DFT results

| Formula | Symmetry | Case | Theory | Remark | Result |
|---|---|---|---|---|---|
| Zr<sub>6</sub>Hf<sub>2</sub>Mg | #187 | - | r²SCAN | - | number of electrons per f.u. not assigned to any atom 0.36 |
| YMg9Au3 | C2/m | - | r²SCAN | - | number of electrons per f.u. not assigned to any atom 0.29 |
| D023 HfAl3 | I4/mmm | holes | r²SCAN + SOC | The undoped crystal's own electrons and holes change the coefficient by 10 μV/K or more up to 10²¹ per cm³ at 300 K, up to 10²¹ at 600 K and up to 10²¹ at 900 K, and the second set's often at heavier doping and lower temperature too. Those values, of which some even have their sign reversed, hang on the overlap, and on giving electrons and holes the same relaxation time | Seebeck coefficient at 600 K and a carrier concentration of 1e+18 cm⁻³ -1 uV/K; Seebeck coefficient at 600 K and a carrier concentration of 1e+19 cm⁻³ -1 uV/K; Seebeck coefficient at 600 K and a carrier concentration of 1e+20 cm⁻³ -1 uV/K |
| MnFeOTe | P21/m | - | r²SCAN | - | abs(m<sub>spin</sub>) on Mn (SOC) 3.82 Bohr magnetons; abs(m<sub>spin</sub>) on Fe (SOC) 2.89 Bohr magnetons; total spin magnetic moment with spin-orbit coupling 1.19 μB per formula unit |
| GaMgF<sub>5</sub> | #20 | interstitial gallium, defect formation energy minimized over growth conditions | r²SCAN with HSE06 band edges | further charges may be stable | defect formation energy at mid-gap -0.80 eV |
| Au<sub>4</sub>Cu<sub>2</sub>Sr | #139 | - | r²SCAN | - | EFG tensor eigenvalue V<sub>zz</sub> for Au 18.8 ×10²¹ V/m²; EFG asymmetry (Au) 0.54; absolute value of eQV_zz/h at the gold nucleus 249 MHz; max. NQR freq. (Au) 130 MHz |
| RhOsGdSi<sub>2</sub> | #119 | Mössbauer hyperfine parameters of 189Os | r²SCAN | - | Os IS (vs. 189Ir source) 0.07 mm/s; Os Mössbauer quadrupole coupling constant e²qQ 3.54 mm/s; EFG tensor eigenvalue V<sub>zz</sub> for Os 4.96 ×10²¹ V/m²; EFG asymmetry (Os) 0.00 |
| MgSiAsP | #9 | magnesium-site gadolinium, defect formation energy minimized over growth conditions | r²SCAN with HSE06 band edges | - | E<sub>form</sub> at the VBM (q = +1) 0.84 eV |